Calculated properties

- low-density amorphous InGaZnO4 (5.24 g/cm³), O atom (bonded to 1 In and 2 Ga; 3.64 Å from the defect) at interstitial H (charge -1; as a hydroxyl; nearest metals In at 2.4 Å, In at 2.5 Å, Zn at 2.6 Å, Zn at 2.8 Å and Ga at 3.1 Å): DFT (r2SCAN) (remark: such values missed their lab check; a learned potential made the glass; metals trap two of the electrons, and in HSE06 such forms are almost never as stable as charge +1; includes a lasting rearrangement of the glass) nuclear quadrupole coupling constant C_Q of ¹⁷O 5.54 MHz, electric-field-gradient (EFG) asymmetry η 0.56
- non-crystalline In–Ga–Zn oxide with [In]:[Ga]:[Zn] = 2:2:1, O atom (bonded to 1 In, 1 Ga and 2 Zn; 3.87 Å from the defect) at interstitial H (charge +1; as a hydroxyl; nearest metals Ga at 2.5 Å, Ga at 2.5 Å, In at 2.6 Å, Ga at 2.7 Å and In at 3.1 Å): DFT (r2SCAN) (remark: such values missed their lab check; a learned potential made the glass) nuclear quadrupole coupling constant C_Q of ¹⁷O 1.91 MHz, electric-field-gradient (EFG) asymmetry η 0.79